First-principles data

Formula & Space group & Method & Remark & Elastic stiffness coefficient c11 [GPa] & Elastic stiffness coefficient c12 [GPa] & Elastic stiffness coefficient c13 [GPa] & Elastic stiffness coefficient c33 [GPa] & Elastic stiffness coefficient c44 [GPa] \\
\hline
HfV2N & P4/nmm & r²SCAN & doubtful: the cell is unstable against strain in DFT & 372.9 & 180.4 & 136.4 & 381.4 & -19.20 \\